1. Nb12Ga6BC5 (space group P-31m): revTPSS (remark: doubtful: it includes the strain energy of another functional's geometry) ΔH_mix relative to Nb2GaC (P63/mmc) and Nb2GaB (P63/mmc) -7.831 meV per atom
2. Nb12Ga6B5C (space group P-31m): DFT-r2SCAN (remark: doubtful) ΔH_mix relative to Nb2GaC (P63/mmc) and Nb2GaB (P63/mmc) -9.386 meV per atom